Calculated properties

Q: What does r2SCAN give for Sr5Ni2O4Cl6 (I4/mmm)?
A: The volume is 21.4 Å³/atom.

Q: What does r2SCAN give for LaYNi4 (F-43m)?
A: The bulk modulus is 118 GPa.